First-principles data

PET-OMat-S (machine-learned potential) run on Ti3W2Al (P4/mmm) (remark: without LO-TO splitting) finished: highest zone-center phonon = 299 cm⁻¹
r²SCAN+rVV10 run on FeNiZn₂ (P4/mmm, #123) finished: magnetic moment = 0.6 μB per atom